Compound	Symmetry	Theory	Remark	Mixing energy relative to KSbS₂ and AgSbS₂ in the C2/c structure [meV atom⁻¹]
KAgSb2S4	C2	MACE-MPA-0 (machine-learned potential)	doubtful: the cell and its end members may not have kept one structure	9.861